Computed values

## pristine TiN(100), reaction SiPh(OMe)3 → C9H13O3Si* + H* (by C-H scission, with the H going to the surface's N; SiPh(OMe)3 = trimethoxy(phenyl)silane), 1.16 nm² of surface per supercell
r2SCAN+rVV10 results
d(H–N) of the new bond in the product: 1.04 Å